First-principles data

Ge$_{3}$Bi$_{2}$Te$_{6}$ (R3m), +0.8% (0001) biaxial strain / rev-vdW-DF2 / density of electronic states g(E) within roughly 0.4 eV on either side of the Fermi level: 0.191 states/eV per atom / strain energy per atom: 0.732 meV per atom / average in-plane normal stress (+ tensile, − compressive): 0.529 GPa
WMoS$_{2}$Se$_{2}$ (P3m1) / GFN1-xTB (tight binding) (remark: doubtful: it relaxed to a cell whose proportions differ from the given one's by over 8%) / G$_{Hill}$: 31.39 GPa / Hill-averaged Young's modulus: 79.23 GPa / elastic constant C$_{11}$: 165.9 GPa / elastic constant C$_{12}$: 30.70 GPa / elastic constant C$_{13}$: 11.17 GPa